DFT results

At the PET-OMAD-S (machine-learned potential) level, Hf3WN6 [Cmc21] (remark: without LO-TO splitting) shows a top zone-centre optical mode of 936 cm-1.

At the optPBE-vdW level, Na2PtS2 [Immm] (remark: without LO-TO splitting) shows a top zone-centre optical mode of 336 cm-1.

At the PBEsol level, MgHg2F6 [P-31m] (remark: without LO-TO splitting) shows a top zone-centre optical mode of 438 cm-1.

According to LDA, Si2GeSn [Pmm2] (+4.5% biaxial (001) strain at constant perpendicular cell length) (remark: without LO-TO splitting) has a top zone-centre optical mode of 383 cm-1.

According to SevenNet-0 (machine-learned potential), LiAgF2 [Pmma] (remark: doubtful: it relaxed to a cell whose proportions differ from the given one's by over 8%; without LO-TO splitting) has a top zone-centre optical mode of 363 cm-1.

According to PBEsol, Mg2LaTaO6 [R-3] (remark: without LO-TO splitting) has a top zone-centre optical mode of 763 cm-1.

According to PET-OMat-S (machine-learned potential), Ca2CuGa3Al4 [P-4m2] (remark: without LO-TO splitting) has a top zone-centre optical mode of 323 cm-1.

At the HSE06 level, MgZnS2 [P-4m2] ((001)-plane biaxial strain: +1.5%) (remark: without LO-TO splitting) shows a top zone-centre optical mode of 348 cm-1.